Simulation summary

r2SCAN meta-GGA gives TaNiRu (Cm, monoclinic) a nearest neighbours (Ni–Ni) of 2.52 Å, a nearest neighbours (Ta–Ni) of 2.54 Å and a nearest neighbours (Ni–Ru) of 2.57 Å. r²SCAN+rVV10 gives C₁₀H₄F₄O₂ (P1̄, triclinic) a nearest neighbours (H–O) of 0.99 Å, a nearest neighbours (C–H) of 1.06 Å, a nearest neighbours (C–C) of 1.20 Å, a nearest neighbours (C–F) of 1.33 Å and a nearest neighbours (C–O) of 1.43 Å. r2SCAN meta-GGA predicts that Sr2ClF3 (P-3m1) has a nearest neighbours (Sr–F) of 2.42 Å, a nearest neighbours (F–F) of 2.68 Å and a nearest neighbours (Sr–Cl) of 3.20 Å. r²SCAN+U gives Li₂CePuF₈ (I4̄, tetragonal) a nearest neighbours (Li–F) of 1.89 Å, a nearest neighbours (Pu–F) of 2.37 Å and a nearest neighbours (Ce–F) of 2.38 Å. r²SCAN+rVV10 gives Sn2GeI6 (P-31m) a nearest neighbours (Ge–I) of 3.03 Å and a nearest neighbours (Sn–I) of 3.17 Å. r2SCAN meta-GGA gives Ba₆Y₂Ti₄O₁₇ (P6₃/mmc, hexagonal) a nearest neighbours (Ti–O) of 1.76 Å, a nearest neighbours (Y–O) of 2.21 Å and a nearest neighbours (Ba–O) of 2.52 Å. r2SCAN meta-GGA predicts that K₂Ge(IO₃)₆ (R3̄, rhombohedral) has a nearest neighbours (I–O) of 1.81 Å, a nearest neighbours (Ge–O) of 1.90 Å and a nearest neighbours (K–O) of 2.76 Å. r2SCAN meta-GGA gives La₅Ru₂In (I4/mcm, tetragonal) a nearest neighbours (La–Ru) of 2.86 Å and a nearest neighbours (La–In) of 3.48 Å. r2SCAN meta-GGA gives ScRhCuAu (Pmmm, orthorhombic) a nearest neighbours (Cu–Au) of 2.69 Å and a nearest neighbours (Sc–Rh) of 2.69 Å. r²SCAN+U gives Cd2Co3O8 (P-1) a nearest neighbours (Co–O) of 1.78 Å and a nearest neighbours (Cd–O) of 2.20 Å. r²SCAN+U gives NaPu4Br10 (I4/m) a nearest neighbours (Pu–Br) of 3.12 Å and a nearest neighbours (Na–Br) of 3.18 Å. r²SCAN+rVV10 predicts that BaAu₂Bi₂ (I4/mmm, tetragonal) has a nearest neighbours (Au–Au) of 2.65 Å, a nearest neighbours (Au–Bi) of 3.01 Å and a nearest neighbours (Ba–Au) of 3.59 Å. r2SCAN meta-GGA predicts that Ba₁₂Pt₂Ag₅ (C2/m, monoclinic) has a nearest neighbours (Ba–Pt) of 3.09 Å and a nearest neighbours (Ba–Ag) of 3.25 Å. r²SCAN+rVV10 predicts that CsNa₂Cl₃ (Immm, orthorhombic) has a nearest neighbours (Na–Cl) of 2.68 Å and a nearest neighbours (Cs–Cl) of 3.54 Å. r2SCAN meta-GGA predicts that NbPt₆In (P4/mmm, tetragonal) has a nearest neighbours (Nb–Pt) of 2.76 Å, a nearest neighbours (Pt–Pt) of 2.76 Å and a nearest neighbours (Pt–In) of 2.83 Å. r2SCAN meta-GGA predicts that HfZrGa₂ (I4₁md, tetragonal) has a nearest neighbours (Ga–Ga) of 2.52 Å, a nearest neighbours (Hf–Ga) of 2.80 Å and a nearest neighbours (Zr–Ga) of 2.80 Å.